Simulation summary

Crystal	Symmetry	Method	Result
LiInRh4O8	F-43m	r2SCAN meta-GGA	mean electron effective mass 0.54 electron masses
AcTc<sub>2</sub>O<sub>8</sub>I	P-3m1, no. 164	r²SCAN + spin-orbit coupling	valence spin splitting 0.00 meV; valence spin splitting coefficient α 0.00 eV Å; conduction spin splitting 0.00 meV; conduction spin splitting coefficient α 0.00 eV Å
Rh<sub>2</sub>GaAl<sub>8</sub>	C2/m, no. 12	r2SCAN meta-GGA	formation energy -0.46 eV per atom
LaTh<sub>2</sub>PuS<sub>4</sub>	P2/m, no. 10	r2SCAN meta-GGA	nearest neighbours (Pu–S) 2.85 Å; nearest neighbours (Th–S) 2.85 Å; nearest neighbours (La–S) 2.90 Å